With transition-state theory on HSE06-D3(BJ)//r2SCAN+rVV10, we obtain for the etch step (*Si)(*SiH)SiCl2 → the surface without it + SiCl2(g) (SiCl2 leaving; once the site has reacted with 1 HCl) on Si(110) surface with each topmost Si atom bonded to one H atom (1.25 nm² cell) (remark: r2SCAN+rVV10 missed its lab check on barriers) a log10(k/s⁻¹) for barrier crossing at 25 °C of -16.7, a log10(k/s⁻¹) for barrier crossing at 250 °C of -3.5 and a log10(k/s⁻¹) for barrier crossing at 600 °C of 3.5.